DFT results

formula & symmetry & method & remark & ΔH$_f$ [eV per atom] \\
\hline
Cu$_2$Ag$_5$ & I4/mmm, no. 139 & r2SCAN & - & 0.04 \\
MnK$_2$I$_6$ & Fm$\bar{3}$m, no. 225 & HSE06 & - & -0.99 \\
Sn$_2$In$_2$AgCuSe$_8$ & Imm2, no. 44 & PBEsol & - & -0.37 \\
pyrite-type palladium diarsenide & - & HSE06 & doubtful: it includes the strain energy of another functional's geometry & -0.43 \\
RbCuF3 & I4/mcm & HSE06 & doubtful: it includes the strain energy of another functional's geometry & -2.09 \\
Sc3GeS2 & P-3m1 & r2SCAN+SOC & doubtful: it includes the strain energy of another functional's geometry & -1.75 \\
SnHgPb$_2$Te$_3$Se & Pm, no. 6 & HSE06 & doubtful: it includes the strain energy of another functional's geometry & -0.35 \\
GaCuPdHf & F$\bar{4}$3m, no. 216 & HSE06 & doubtful: it includes the strain energy of another functional's geometry & -0.61 \\
RuCr$_4$ & I4/m, no. 87 & rev-vdW-DF2 & doubtful: it includes the strain energy of another functional's geometry & 0.07 \\
MoNbHf$_4$C$_4$N$_2$ & C2, no. 5 & r2SCAN & - & -0.96 \\
V$_6$Ti$_2$C$_4$As$_3$P & Cm, no. 8 & PET-OMat-S (machine-learned potential) & - & -0.69 \\
Cd$_2$KCsP$_2$ & P$\bar{3}$m1, no. 164 & PET-MAD-S 1.6 (machine-learned potential) & - & -0.48 \\
In4AlAs2Sb3 & Imm2 & LDA & doubtful: it includes the strain energy of another functional's geometry & -0.15 \\
In$_2$ZnZr$_3$ & P4/mmm, no. 123 & vdW-DF-cx & doubtful: it includes the strain energy of another functional's geometry & -0.34 \\
Ga$_2$ZnCuLa & I$\bar{4}$m2, no. 119 & BEEF-vdW & doubtful: it includes the strain energy of another functional's geometry & -0.46 \\
Co4Pt5Cu & P4/mmm & LDA & doubtful: it includes the strain energy of another functional's geometry & -0.04 \\